First-principles data

Na2NiPd2Se4 (space group Fmmm) | r2SCAN+rVV10 | ΔE_mix vs. Fmmm Na₂Pd₃Se₄ and Fmmm Na₂Ni₃Se₄: 0.160 meV per atom